| Crystal | Space group | Functional | ρ0 × λ (∥ c) [10⁻¹⁶ Ω m²] |
|---|---|---|---|
| Ba-Zn-Ga compound BaZn₃Ga | No. 107 | r2SCAN | 16.62 |